Calculated properties

Within WC, a Ga<sub>i</sub><sup>×</sup> center in LaFe<sub>2</sub>Ga<sub>9</sub> (space group P6/mmm) (24-atom supercell, referenced to the pure elements) (remark: doubtful: it includes the strain energy of another functional's geometry) is found to have a formation energy of 1.48 eV.
Within HSE06, a Ga<sub>Si</sub> center in Zn<sub>3</sub>Si<sub>3</sub>WO<sub>12</sub> (space group R3) (1 out of 6) is found to have a lattice constant a of 10.99 Å, a lattice constant c of 7.462 Å, a mean distance from the doped site to its 4 nearest neighbours of 1.842 Å and a change in volume per atom of 1.909 %.
CaPtAs (space group P-6m2) was studied in PBEsol (remark: doubtful), where its density of states within about 0.4 eV of the Fermi level equals 0.430 states/eV per atom.
Within PBEsol, a (110) slab of Ag<sub>4</sub>Cu (space group Pmmm) (4.5-Å-thick slab) is found to have a surface energy of 1.08 J/m².
Within EV93, BiAs<sub>3</sub>Se<sub>6</sub> (space group P2<sub>1</sub>/m) is found to have a mean electron effective mass of 0.25 electron masses.
Within SevenNet-l3i5 (machine-learned potential), a Ni<sub>Cr</sub> center in W<sub>3</sub>Cr (space group Fm-3m) (1 out of 8) is found to have a substitution energy of 0.20 eV.
A Sn<sub>As</sub> center (site 1 of 3) in ScAs<sub>3</sub>S<sub>6</sub> (space group P2<sub>1</sub>/m) (1 out of 12) was studied in HSE06+D3(BJ) (remark: doubtful: the cells may differ in a second way, such as a distortion that only some of them made, so their differences needn't come from the stated change), where its calculated widest gap near the Fermi level equals 1.061 eV.
Within r2SCAN-L, an isolated sheet of PtTa<sub>2</sub>S<sub>2</sub>Se<sub>4</sub> (space group C2/m) (2-layer) is found to have a density of states within about 0.2 eV of the Fermi level of 0.149 states/eV per atom.
Within PBEsol, a (101) thin film of Hf<sub>3</sub>Si<sub>2</sub> (with a thickness of about 8 Å) is found to have a density of states within about 0.2 eV of the Fermi level of 0.810 states/eV per atom.
Within HSE06, the (010) surface of MgCdTe2 (space group Cm) (9.2 Å film) is found to have a calculated smallest direct gap of 2.768 eV.
Within AM05, a Ga<sub>Sn</sub> center (site 2 of 3) in MgLa<sub>2</sub>Sn<sub>8</sub> (space group Cmmm) (1 out of 24) (remark: doubtful: it includes the strain energy of another functional's geometry) is found to have a substitution energy of 0.22 eV.
Within HSE06, a Cd<sub>In</sub> center (site 1 of 2) in InSnSb (space group R3m) (1 out of 8) is found to have a substitution energy of 0.01 eV.
A Ga<sub>Hg</sub> center in BaHg<sub>2</sub> (space group Imma) (1 out of 16) was studied in PET-OMAD-S (machine-learned potential), where its substitution energy equals 0.16 eV.
CoSn8 (space group P31m) was studied in SG4, where its density of states within about 0.4 eV of the Fermi level equals 0.581 states/eV per atom.
Within MACE-MPA-0 (machine-learned potential), a (101) slab of LaNi<sub>4</sub>Ge<sub>2</sub> (space group I4/mcm) (10.5-Å-thick slab) is found to have a surface energy of 1.30 J/m².
Within r2SCAN, La<sub>3</sub>Co<sub>2</sub>Ga<sub>3</sub> (space group C2/m) is found to have a lattice constant a of 16.25 Å, a lattice constant b of 4.378 Å, a lattice constant c of 4.993 Å, a density of 7.062 g/cm³, a mean distance to the nearest neighbour of 2.640 Å and a β of the conventional cell of 100.1 °.
A Ca<sub>Pd</sub> center in cubic PdSe<sub>2</sub> (1 out of 16) was studied in PET-OMAD-S (machine-learned potential), where its substitution energy equals -2.08 eV.
Within HSE06, the (11-20) surface of InAlAs2 (space group P3m1) (4.1 Å film) is found to have an electron affinity of 3.39 eV.
Within r2SCAN, a Si<sub>As</sub> center (site 1 of 6) in In<sub>2</sub>Ga<sub>5</sub>PAs<sub>6</sub> (space group Cm) (1 out of 18) is found to have a calculated widest gap near the Fermi level of 0.425 eV and a calculated gap between filled and empty levels of 0.000 eV.
A Sc<sub>W</sub> center (5-fold site) in alpha-La<sub>2</sub>W<sub>2</sub>O<sub>9</sub> (1 out of 4) was studied in r2SCAN+rVV10, where its net spin moment of the cell equals 3 μB and its largest spin moment on one atom equals 0.746 μB.
Within DD-r2SCANH, Rb<sub>2</sub>KTlBr<sub>4</sub> (space group P2/m) is found to have a calculated widest gap near the Fermi level of 6.322 eV and a calculated gap between filled and empty levels of 6.322 eV.
Within r2SCAN+SOC, a neutral Pd vacancy (8-fold site) in MgTi2Pd4Zn (space group R-3m) (32-atom cell, from the pure elements) is found to have a formation energy of 1.78 eV.
Within MACE-MPA-0 (machine-learned potential), Li substituting for Ta in Ta2AlC MAX phase (space group P63/mmc) (1 in 16) is found to have a substitution energy of 1.75 eV.
A Pt<sub>Rh</sub> center in KSrRhH<sub>6</sub> (space group F-43m) (1 out of 8) was studied in r2SCAN+D3(BJ)-ATM (remark: doubtful: the moment doesn't fit the electron count, so bands are partly filled on this k-mesh), where its net spin moment of the cell equals 0.778 μB and its largest spin moment on one atom equals 0.061 μB.